First-principles data

Ge1 Na1 Zn1 (Imm2) | r²SCAN | magnetic moment: 0.00 μB/atom
Ca3 O6 Ru1 (R-3) | r²SCAN | magnetic moment: 0.20 μB/atom
Cu1 In1 Mn1 Se3 (Cm) | r2SCAN+rVV10 | magnetic moment: 0.00 μB/atom
Ge2 Hf5 Sb2 (Cmce) | r²SCAN | magnetic moment: 0.00 μB/atom
Al2 Li3 (R-3m) | r²SCAN | magnetic moment: 0.00 μB/atom
Ba2ZnO2I2 (C2/m) | HSEsol | magnetic moment: 0.00 μB/atom
K4RuO5 (C2) | r²SCAN | magnetic moment: 0.00 μB/atom
Al1 Fe6 Ga2 (P-3m1) | r²SCAN | magnetic moment: 1.66 μB/atom
N1 Zr1 (P63/mmc) | r²SCAN | magnetic moment: 0.00 μB/atom
Mg1 Nd2 (Cmcm) | r2SCAN+rVV10 (remark: 4f moments left out) | magnetic moment: 0.05 μB/atom
Cu2MgGeSe4 (I-4) | r²SCAN | magnetic moment: 0.00 μB/atom
As4 Cd1 Ga4 S1 (Cm) | r²SCAN | magnetic moment: 0.00 μB/atom